La4SbTe7 (P-4m2, tetragonal) was studied in WC (remark: doubtful), where its mean density of states in a window of roughly ±0.4 eV centred on EF equals 0.213 states/eV per atom.
the NbMo (3 1 1) surface (Fd-3m, cubic) (t_film = 7.7 Å) was studied in optPBE-vdW (remark: doubtful: it includes the strain energy of another functional's geometry), where its surface energy γ equals 3.0 J/m^2.